DFT results

| Crystal | Symmetry | Method | Formation energy from the elements [eV per atom] |
|---|---|---|---|
| HfMo2Mn | #129 | r2SCAN | -0.08 |
| Y2Zr2O4NI3 | P21/m | r2SCAN+rVV10 | -2.81 |